trigonal Pt2Al3 in P-3m1, free-standing 0.97 nm diameter [0001] nanowire, wire stoichiometry Al14Pt10, 24 atoms in the 1D unit cell, temperature 300 K, axial current flow by PBEsol + non-self-consistent spin-orbit coupling on rescaled r2SCAN geometries (remark: not checked against measurements) → ballistic conductance G with a rigid -0.2 eV shift of the Fermi level 4.16 G₀, ballistic conductance G with a rigid -0.1 eV shift of the Fermi level 3.65 G₀, ballistic conductance G with a rigid +0.1 eV shift of the Fermi level 4.03 G₀, ballistic conductance G with a rigid +0.2 eV shift of the Fermi level 4.52 G₀